{"compound": "substitutional C on an O site near the amorphous Al2O3/amorphous InGaZnO4 interface", "system": "6.3 Å into the amorphous InGaZnO4 from interface 2", "method": "HISS", "remark": "one site in one model; one charge is only metastable; the defect moves or rebonds away from this site; includes a wider rearrangement of the stack; an unsure charge correction; its depth differs with its charge; the same calculation in HSE06 missed its lab check", "transition level above valence band of amorphous InGaZnO4 (+6/+4) [eV]": 5.99}
{"compound": "elemental ruthenium", "space_group": "#194", "system": "pair of boron and hydrogen interstitials, 96-site supercell", "method": "RPBE on rescaled r2SCAN geometries", "remark": "not checked against measurements", "binding energy (of the most stable configuration found, positive if they attract) [eV]": 0.021}